When interstitial He in monoclinic ZrO2 (P21/c) (in the lowest form on its migration path) is calculated with HSE06 (remark: not checked against measurements), the P_min (q = 0), lowest principal value of the elastic dipole tensor Pij (P > 0 for expansion) is 1.5 eV, the P2 (q = 0), elastic dipole tensor eigenvalue with P1 ≤ P2 ≤ P3 (positive for expansion) is 3.2 eV and the elastic dipole tensor, max. principal value (q = 0, > 0 for expansion) is 4.6 eV.

We ran HSE06 ΔSCF on r2SCAN+rVV10 geometries on an F atom (bonded to C; one of 3 alike) of intact adsorbed CF3COOH on amorphous HfO2 with 6.7 OH per nm² (coverage 0.84 per nm²) (remark: its lab check passed, but had no case like this; one small patch, and a learned potential made the glass; at best metastable, as a reacted form is lower; a bond of the surface opens) and found that its binding energy Eb of the fluorine 1s level with respect to the vacuum level of the surface without adsorbates (calibrated to one measured line) is 692.60 eV.